GaN(10-10)-supported Ag_4 cluster (bare support), putative global minimum, unreacted with the surface
functional: r2SCAN+rVV10
remark: this method missed its lab check
per-atom dissociation energy of the supported cluster into isolated adatoms: 0.65 eV
ΔE for detaching one adatom to infinite separation on the surface: 0.86 eV
energy per atom relative to the bulk metal: 0.83 eV
average binding energy per atom of the supported cluster, free-atom reference (positive = bound): 2.35 eV
ΔE of fission into supported clusters of size 2 and 2: 0.53 eV

3-atom Ir cluster on bare Si0.5Ge0.5(100), with buckled dimers (p(2×2)), putative global minimum, including any reaction with the surface
functional: r2SCAN+rVV10
remark: this method missed its lab check; an atom lies within the surface; it reacts with the surface, and a lower structure may well be missing
per-atom dissociation energy of the supported cluster into isolated adatoms: 1.04 eV
energy per atom relative to the bulk metal: 0.23 eV
average binding energy per atom of the supported cluster, free-atom reference (positive = bound): 7.35 eV

Ni cluster of 3 atoms on the hydroxylated α-Al2O3(0001) surface, with 15.3 bridging OH per nm², putative global minimum, unreacted with the surface
functional: r2SCAN+rVV10
remark: this method missed its lab check
per-atom dissociation energy of the supported cluster into isolated adatoms: 1.00 eV
energy per atom relative to the bulk metal: 2.64 eV
average binding energy per atom of the supported cluster, free-atom reference (positive = bound): 2.21 eV

a 2-atom W cluster on bare Si(100), with buckled dimers (p(2×2)), lowest form found, unreacted with the surface
functional: rev-vdW-DF2
remark: the same calculation in r2SCAN+rVV10 missed its lab check; may include a change of the surface itself; rests on an intact structure that is metastable against reacting with the surface
per-atom dissociation energy of the supported cluster into isolated adatoms: 0.45 eV
ΔE for detaching one adatom to infinite separation on the surface: 0.91 eV
energy per atom relative to the bulk metal: 2.37 eV
average binding energy per atom of the supported cluster, free-atom reference (positive = bound): 6.36 eV

2-atom W cluster on bare NiSi(010), in the setting Pnma, whose b is the shortest axis, putative global minimum, including any reaction with the surface
functional: RPBE
remark: the same calculation in r2SCAN+rVV10 missed its lab check; may include a change of the surface itself; it reacts with the surface, and a lower structure may well be missing; the thin slab distorts; the surface is metastable, as it has a lower form
per-atom dissociation energy of the supported cluster into isolated adatoms: 0.26 eV
energy per atom relative to the bulk metal: 1.07 eV
average binding energy per atom of the supported cluster, free-atom reference (positive = bound): 6.59 eV

a 3-atom Ir cluster on W(110), with half a layer of O in threefold hollows (2×1), lowest form found, including any reaction with the surface
functional: RPBE
remark: the same calculation in r2SCAN+rVV10 missed its lab check; may include a change of the surface itself; it reacts with the surface, and a lower structure may well be missing
per-atom dissociation energy of the supported cluster into isolated adatoms: 0.61 eV
energy per atom relative to the bulk metal: 0.54 eV
average binding energy per atom of the supported cluster, free-atom reference (positive = bound): 5.98 eV

Re6 cluster adsorbed on graphene, putative global minimum, unreacted with the surface
functional: DFT (PBEsol)
remark: the same calculation in r2SCAN+rVV10 missed its lab check
per-atom dissociation energy of the supported cluster into isolated adatoms: 5.23 eV
ΔE for detaching one adatom to infinite separation on the surface: 7.24 eV
energy per atom relative to the bulk metal: 3.47 eV
average binding energy per atom of the supported cluster, free-atom reference (positive = bound): 5.32 eV
ΔE of fission into supported clusters of size 4 and 2: 6.97 eV
ΔE of fission into supported clusters of size 3 and 3: 7.78 eV

4-atom iridium cluster on the (111) surface of rhodium, putative global minimum, unreacted with the surface
functional: DFT (PBEsol)
remark: the same calculation in r2SCAN+rVV10 missed its lab check
per-atom dissociation energy of the supported cluster into isolated adatoms: 1.01 eV
ΔE for detaching one adatom to infinite separation on the surface: 1.48 eV
energy per atom relative to the bulk metal: 1.51 eV
average binding energy per atom of the supported cluster, free-atom reference (positive = bound): 6.87 eV
ΔE of fission into supported clusters of size 2 and 2: 1.87 eV

Ta_4 on clean distorted-cubic TaN(100), putative global minimum, unreacted with the surface
functional: DFT (PBEsol)
remark: the same calculation in r2SCAN+rVV10 missed its lab check; rests on an intact structure that is metastable against reacting with the surface; a soft, vacancy-free slab, unlike the real crystal
per-atom dissociation energy of the supported cluster into isolated adatoms: 1.75 eV
ΔE for detaching one adatom to infinite separation on the surface: 3.07 eV
energy per atom relative to the bulk metal: 1.44 eV
average binding energy per atom of the supported cluster, free-atom reference (positive = bound): 7.49 eV
ΔE of fission into supported clusters of size 2 and 2: 2.79 eV

a 3-atom Ru cluster on bare β-Mo2N(001), lowest form found, unreacted with the surface
functional: DFT (PBEsol)
remark: the same calculation in r2SCAN+rVV10 missed its lab check; rests on an intact structure that is metastable against reacting with the surface
per-atom dissociation energy of the supported cluster into isolated adatoms: 0.24 eV
ΔE for detaching one adatom to infinite separation on the surface: 0.71 eV
energy per atom relative to the bulk metal: 1.46 eV
average binding energy per atom of the supported cluster, free-atom reference (positive = bound): 6.31 eV

NiAl(110)-supported Ag_2 cluster (bare support), putative global minimum, unreacted with the surface
functional: RPBE
remark: the same calculation in r2SCAN+rVV10 missed its lab check
per-atom dissociation energy of the supported cluster into isolated adatoms: 0.01 eV
ΔE for detaching one adatom to infinite separation on the surface: 0.03 eV
energy per atom relative to the bulk metal: 0.03 eV
average binding energy per atom of the supported cluster, free-atom reference (positive = bound): 1.98 eV

MgO(100)-supported Rh_3 cluster (bare support), putative global minimum, unreacted with the surface
functional: rev-vdW-DF2
remark: the same calculation in r2SCAN+rVV10 missed its lab check
per-atom dissociation energy of the supported cluster into isolated adatoms: 1.44 eV
ΔE for detaching one adatom to infinite separation on the surface: 2.46 eV
energy per atom relative to the bulk metal: 2.95 eV
average binding energy per atom of the supported cluster, free-atom reference (positive = bound): 3.16 eV

2-atom Pd cluster supported on α-cristobalite SiO2(101) with a single-silanol density of 4.9 nm⁻², putative global minimum, unreacted with the surface
functional: r2SCAN+rVV10
remark: this method missed its lab check
per-atom dissociation energy of the supported cluster into isolated adatoms: 0.26 eV
ΔE for detaching one adatom to infinite separation on the surface: 0.52 eV
average binding energy per atom of the supported cluster, free-atom reference (positive = bound): 1.72 eV

a 6-atom Pt cluster on monolayer MoS2, lowest form found, unreacted with the surface
functional: HSE06+D3(BJ)//r2SCAN+rVV10
remark: the same calculation in r2SCAN+rVV10 missed its lab check; the program warned about an electronic state
per-atom dissociation energy of the supported cluster into isolated adatoms: 0.84 eV
average binding energy per atom of the supported cluster, free-atom reference (positive = bound): 3.84 eV
ΔE of fission into supported clusters of size 4 and 2: 1.86 eV

5-atom gold cluster on the (100) surface of copper, putative global minimum, unreacted with the surface
functional: RPBE
remark: the same calculation in r2SCAN+rVV10 missed its lab check; a larger cell may hold a lower, longer shape
per-atom dissociation energy of the supported cluster into isolated adatoms: 0.05 eV
ΔE for detaching one adatom to infinite separation on the surface: 0.10 eV
energy per atom relative to the bulk metal: -0.25 eV
average binding energy per atom of the supported cluster, free-atom reference (positive = bound): 2.71 eV
ΔE of fission into supported clusters of size 3 and 2: 0.00 eV

cluster of 2 Ag atoms on the clean Ti termination of TiN(111), putative global minimum, unreacted with the surface
functional: r2SCAN+rVV10
remark: this method missed its lab check; the program warned about an electronic state; the slab's magnetism may be an artefact
per-atom dissociation energy of the supported cluster into isolated adatoms: 0.08 eV
ΔE for detaching one adatom to infinite separation on the surface: 0.17 eV
energy per atom relative to the bulk metal: -0.14 eV
average binding energy per atom of the supported cluster, free-atom reference (positive = bound): 3.31 eV

3-atom copper cluster on the (0001) surface of cobalt, putative global minimum, unreacted with the surface
functional: RPBE
remark: the same calculation in r2SCAN+rVV10 missed its lab check
per-atom dissociation energy of the supported cluster into isolated adatoms: 0.17 eV
ΔE for detaching one adatom to infinite separation on the surface: 0.35 eV
energy per atom relative to the bulk metal: 0.35 eV
average binding energy per atom of the supported cluster, free-atom reference (positive = bound): 2.69 eV

AlN(10-10)-supported Ta_4 cluster (bare support), putative global minimum, unreacted with the surface
functional: r2SCAN+rVV10
remark: this method missed its lab check; the program warned about an electronic state; the flat form isn't level
per-atom dissociation energy of the supported cluster into isolated adatoms: 1.52 eV
ΔE for detaching one adatom to infinite separation on the surface: 2.33 eV
energy per atom relative to the bulk metal: 2.14 eV
average binding energy per atom of the supported cluster, free-atom reference (positive = bound): 6.16 eV

a 4-atom Co cluster on Ti(0001), lowest form found, unreacted with the surface
functional: RPBE
remark: the same calculation in r2SCAN+rVV10 missed its lab check; the slab's magnetism may be an artefact; its magnetic state differs between methods
per-atom dissociation energy of the supported cluster into isolated adatoms: 0.07 eV
ΔE for detaching one adatom to infinite separation on the surface: 0.14 eV
energy per atom relative to the bulk metal: -0.04 eV
average binding energy per atom of the supported cluster, free-atom reference (positive = bound): 4.40 eV
ΔE of fission into supported clusters of size 2 and 2: 0.24 eV

cluster of 2 Au atoms on a WS2 monolayer, putative global minimum, unreacted with the surface
functional: HSE06+D3(BJ)//r2SCAN+rVV10
remark: the same calculation in r2SCAN+rVV10 missed its lab check
per-atom dissociation energy of the supported cluster into isolated adatoms: 0.96 eV
ΔE for detaching one adatom to infinite separation on the surface: 1.92 eV
average binding energy per atom of the supported cluster, free-atom reference (positive = bound): 1.85 eV

cluster of 3 W atoms on a MoSe2 monolayer, putative global minimum, unreacted with the surface
functional: r2SCAN+rVV10
remark: this method missed its lab check; rests on an intact structure that is metastable against reacting with the surface; the flat form isn't level
per-atom dissociation energy of the supported cluster into isolated adatoms: 2.11 eV
ΔE for detaching one adatom to infinite separation on the surface: 3.80 eV
energy per atom relative to the bulk metal: 4.66 eV
average binding energy per atom of the supported cluster, free-atom reference (positive = bound): 3.69 eV

a 2-atom Pt cluster on bare tetragonal W2N(001), of the β-Mo2N type, lowest form found, unreacted with the surface
functional: r2SCAN+rVV10
remark: this method missed its lab check; rests on an intact structure that is metastable against reacting with the surface; the slab's magnetism may be an artefact; the surface is metastable, as it has a lower form
per-atom dissociation energy of the supported cluster into isolated adatoms: -0.67 eV
ΔE for detaching one adatom to infinite separation on the surface: -1.33 eV
energy per atom relative to the bulk metal: 0.19 eV
average binding energy per atom of the supported cluster, free-atom reference (positive = bound): 5.92 eV

5-atom titanium cluster on the (111) surface of aluminum, putative global minimum, unreacted with the surface
functional: r2SCAN+rVV10
remark: this method missed its lab check; a larger cell may hold a lower, longer shape; rests on an intact structure that is metastable against reacting with the surface; the program warned about an electronic state
per-atom dissociation energy of the supported cluster into isolated adatoms: 0.91 eV
ΔE for detaching one adatom to infinite separation on the surface: 1.12 eV
energy per atom relative to the bulk metal: 1.01 eV
average binding energy per atom of the supported cluster, free-atom reference (positive = bound): 3.86 eV
ΔE of fission into supported clusters of size 3 and 2: 1.14 eV

5-atom iron cluster on the (0001) surface of ruthenium, putative global minimum, unreacted with the surface
functional: RPBE
remark: the same calculation in r2SCAN+rVV10 missed its lab check; its magnetic state differs between methods
per-atom dissociation energy of the supported cluster into isolated adatoms: 0.17 eV
energy per atom relative to the bulk metal: 0.36 eV
average binding energy per atom of the supported cluster, free-atom reference (positive = bound): 3.91 eV
ΔE of fission into supported clusters of size 3 and 2: 0.49 eV